Calculated properties

Calculations on Cl3Ge [R-3] (pressurized to 1 GPa) with HSE06+D3 yield a calculated minimum direct band gap of 4.952 eV and a median energy of optical transitions of 10.32 eV. With PBE0+SOC, we obtain for Ba4Se10Zr3 [I4/mmm] a calculated minimum direct band gap of 1.556 eV. With HSE06 hybrid DFT, we obtain for AsF6In [R-3] a calculated minimum direct band gap of 5.190 eV and a m_h* (harmonic average over directions) of 3.761 m_0. With HSE06 hybrid DFT, we obtain for ordered In0.25Sc0.75N [R3m] (+1.2% biaxial strain parallel to (0001)) a calculated minimum direct band gap of 2.779 eV.